DFT results

orthorhombic UNi3Pt2 (space group Imm2) by DFT (PBEsol) → formation energy -0.4 eV/atom
Np2Se5 (space group P42/nmc), Sb substituting for Se (4-fold site), 10% Sb by DFT (PBEsol) → lattice constant a 5.480 Å, mean distance from the doped site to its 4 nearest neighbours 2.947 Å, change in volume per atom 2.194 %
PdNiIn2Bi (space group P3m1), neutral Bi vacancy, 30-atom cell, from the pure elements by HSE06 hybrid DFT (remark: doubtful: it includes the strain energy of another functional's geometry) → formation energy 0.7 eV
monoclinic InGaS2 (space group C2/m) by BEEF-vdW → bulk modulus 23 GPa
cubic AgAuPdSn (space group F-43m), (110) surface plane, film 4.6 angstroms in thickness by r²SCAN+rVV10 (remark: doubtful) → density of states within about 0.2 eV of the Fermi level 0.442 states/eV per atom
L12 Pd3Cu by HSE06 hybrid DFT (remark: doubtful) → mean Fermi velocity 4.806 10⁵ m/s
monoclinic MgRuGa2 (space group P21/c), (010) surface plane, film 11.1 angstroms in thickness by DFT-LDA → work function 4.6 eV
EuNiSi2 (space group Cmcm), (001) surface, 8.0 Å film by r2SCAN meta-GGA (remark: not the ground state) → surface energy 1.3 J/m2
monoclinic Li2ScSbS4 (space group P2/m) by BLYP → electron effective mass 0.93 m_e
Ca2Rh4InSb3 (space group C222) by N12 → density of states within about 0.4 eV of the Fermi level 0.609 states/eV per atom
rhombohedral Co3Pd2Ni3 (space group R3m) by r²SCAN+rVV10 (remark: doubtful: it includes the strain energy of another functional's geometry) → formation energy 0.1 eV/atom
InGa3Sb4 (space group Pmm2), neutral Ga-on-Sb antisite (next to 4 Ga), 32-atom cell, from the pure elements by r²SCAN+rVV10+SOC (remark: doubtful: it includes the strain energy of another functional's geometry) → formation energy 1.3 eV